Computed values

crystal & case & theory & remark & result \\
\hline
α-quartz silica & iridium interstitial defect, total magnetic moment 0 μB for q = -1 and 1 μB for q = -2, metastable configuration at q = -2 & HISS & one vibration describes it poorly; from an extrapolated curve; such values missed their lab check & Huang–Rhys factor on the q = -2 potential energy surface, starting from the q = -1 structure 110 \\
baddeleyite-type hafnium oxide & fluorine–hydrogen complex (F_O–H_i), O site surrounded by 3 Hf atoms averaging 2.08 Å away, m_tot(q = +1) = 1 μB, m_tot(q = 0) = 0 μB, q = +1 not in its ground-state configuration & HSE06 & one charge is never the lowest (negative U); one vibration describes it poorly; such values missed their lab check & Huang–Rhys factor on the q = +1 potential energy surface, starting from the q = 0 structure 47; effective phonon energy ħΩ in charge state +1, along the +1/0 configuration coordinate 32 meV; Huang–Rhys factor on the q = 0 potential energy surface, starting from the q = +1 structure 46; effective phonon energy ħΩ in charge state 0, along the +1/0 configuration coordinate 47 meV; FWHM at 0 K of the luminescence from electron capture by a centre of charge +1 0.65 eV \\